Calculated properties

Calculations on gaseous GeH2(OH)2 (name: dihydroxygermane) with ωB97M-V//ωB97X-D3(BJ) yield an O 2p character of the vertically ionized orbital of 82 %, a H 1s character of the vertically ionized orbital of 13 % and an rms radius of the hole orbital for vertical ionization of 1.8 angstrom.
With ωB97M-V//ωB97X-D3(BJ), we obtain for gaseous CoOF (name: fluorooxocobalt) (remark: spin-contaminated) an O 2p character of the vertically ionized orbital of 94 %, a Co 3d character of the vertically ionized orbital of 4 % and an rms radius of the hole orbital for vertical ionization of 1.0 angstrom.
With ωB97M-V//ωB97X-D3(BJ), we obtain for gaseous InMe2(OMe) (name: methoxodimethylindium) an O 2p character of the vertically ionized orbital of 76 %, a H 1s character of the vertically ionized orbital of 14 %, a C 2p character of the vertically ionized orbital of 5 % and an rms radius of the hole orbital for vertical ionization of 1.3 angstrom.
With ωB97M-V//ωB97X-D3(BJ), we obtain for gaseous ZrF(OH)3 (name: fluorotrihydroxozirconium) an O 2p character of the vertically ionized orbital of 99 % and an rms radius of the hole orbital for vertical ionization of 2.0 angstrom.
With ωB97M-V//ωB97X-D3(BJ), we obtain for gaseous CF3NO (name: trifluoronitrosomethane) an O 2p character of the vertically ionized orbital of 50 %, a N 2p character of the vertically ionized orbital of 27 %, a F 2p character of the vertically ionized orbital of 8 %, a N 2s character of the vertically ionized orbital of 6 % and an rms radius of the hole orbital for vertical ionization of 1.3 angstrom.
Calculations on gaseous SiF4(thf) (name: tetrafluoro(tetrahydrofuran)silicon) with ωB97M-V//ωB97X-D3(BJ) yield an O 2p character of the vertically ionized orbital of 63 %, a H 1s character of the vertically ionized orbital of 19 %, a C 2p character of the vertically ionized orbital of 13 % and an rms radius of the hole orbital for vertical ionization of 1.5 angstrom.
Calculations on gaseous TaF5(OMe2) (name: (dimethyl ether)pentafluorotantalum) with ωB97M-V//ωB97X-D3(BJ) yield an O 2p character of the vertically ionized orbital of 62 %, a H 1s character of the vertically ionized orbital of 21 %, a C 2p character of the vertically ionized orbital of 11 % and an rms radius of the hole orbital for vertical ionization of 1.5 angstrom.
Calculations on gaseous CH2CHO (name: vinoxy radical) with ωB97M-V//ωB97X-D3(BJ) yield an O 2p character of the vertically ionized orbital of 79 %, a H 1s character of the vertically ionized orbital of 11 %, a C 2p character of the vertically ionized orbital of 6 % and an rms radius of the hole orbital for vertical ionization of 1.2 angstrom.
Calculations on gaseous RuF3(OH) (name: trifluoro(hydroxo)ruthenium) with ωB97M-V//ωB97X-D3(BJ) (remark: a ground state's spin is unsure; spin-contaminated) yield an O 2p character of the vertically ionized orbital of 73 %, a Ru 4d character of the vertically ionized orbital of 21 %, a F 2p character of the vertically ionized orbital of 5 % and an rms radius of the hole orbital for vertical ionization of 1.3 angstrom.
Calculations on gaseous tBuOH (name: tert-butanol) with ωB97M-V//ωB97X-D3(BJ) yield an O 2p character of the vertically ionized orbital of 61 %, a C 2p character of the vertically ionized orbital of 30 %, a H 1s character of the vertically ionized orbital of 5 % and an rms radius of the hole orbital for vertical ionization of 1.5 angstrom.
With ωB97M-V//ωB97X-D3(BJ), we obtain for gaseous CH3OO (name: methylperoxyl radical) an O 2p character of the vertically ionized orbital of 92 % and an rms radius of the hole orbital for vertical ionization of 1.1 angstrom.
With ωB97M-V//ωB97X-D3(BJ), we obtain for gaseous Al(OMe)3 (name: trimethoxoaluminium) an O 2p character of the vertically ionized orbital of 76 %, a H 1s character of the vertically ionized orbital of 15 %, a C 2p character of the vertically ionized orbital of 7 % and an rms radius of the hole orbital for vertical ionization of 2.1 angstrom.
With ωB97M-V//ωB97X-D3(BJ), we obtain for gaseous Hf(OMe)4 (name: tetramethoxohafnium) an O 2p character of the vertically ionized orbital of 79 %, a H 1s character of the vertically ionized orbital of 14 %, a C 2p character of the vertically ionized orbital of 6 % and an rms radius of the hole orbital for vertical ionization of 2.5 angstrom.
With ωB97M-V//ωB97X-D3(BJ), we obtain for gaseous cyclohexanone an O 2p character of the vertically ionized orbital of 64 %, a C 2p character of the vertically ionized orbital of 27 %, a H 1s character of the vertically ionized orbital of 5 % and an rms radius of the hole orbital for vertical ionization of 1.6 angstrom.
Calculations on gaseous CF3COMe (name: 1,1,1-trifluoroacetone) with ωB97M-V//ωB97X-D3(BJ) yield an O 2p character of the vertically ionized orbital of 67 %, a C 2p character of the vertically ionized orbital of 18 %, a F 2p character of the vertically ionized orbital of 7 %, a C 2s character of the vertically ionized orbital of 4 % and an rms radius of the hole orbital for vertical ionization of 1.4 angstrom.
With ωB97M-V//ωB97X-D3(BJ), we obtain for gaseous WO2(OEt)2 (name: diethoxodioxotungsten) an O 2p character of the vertically ionized orbital of 98 % and an rms radius of the hole orbital for vertical ionization of 1.6 angstrom.